Task: estimate the r2SCAN result for La2Pd3Al in P6_3/mmc.
Answer: bare conduction-electron plasma energy Ep 2.86 eV, minimum Drude plasma frequency over polarization directions 2.31 eV, lowest bulk plasmon energy 11.97 eV, localised surface plasmon Q factor (−ε1/ε2) for 633 nm light 0.30, percentage of solar radiation absorbed by an opaque slab 39 % and daylight transmission at 10 nm thickness 24 %

Q: What does r2SCAN give for Ca2RhIr3Si4 in P-4m2?
A: The bare conduction-electron plasma energy Ep is 4.12 eV, the minimum Drude plasma frequency over polarization directions is 2.20 eV, the lowest bulk plasmon energy is 19.01 eV, the localised surface plasmon Q factor (−ε1/ε2) for 633 nm light is 0.41, the percentage of solar radiation absorbed by an opaque slab is 39 % and the daylight transmission at 10 nm thickness is 32 %.

Task: estimate the r2SCAN result for Ta14NbRu in Cmmm.
Answer: bare conduction-electron plasma energy Ep 5.70 eV, minimum Drude plasma frequency over polarization directions 4.40 eV, lowest bulk plasmon energy 22.18 eV, localised surface plasmon Q factor (−ε1/ε2) for 633 nm light 0.19, percentage of solar radiation absorbed by an opaque slab 34 % and daylight transmission at 10 nm thickness 26 %

Task: estimate the r2SCAN result for Ca2Pt4ZnGa3 in P-4m2.
Answer: bare conduction-electron plasma energy Ep 4.31 eV, minimum Drude plasma frequency over polarization directions 4.10 eV, lowest bulk plasmon energy 13.69 eV, localised surface plasmon Q factor (−ε1/ε2) for 633 nm light 0.67, percentage of solar radiation absorbed by an opaque slab 34 % and daylight transmission at 10 nm thickness 30 %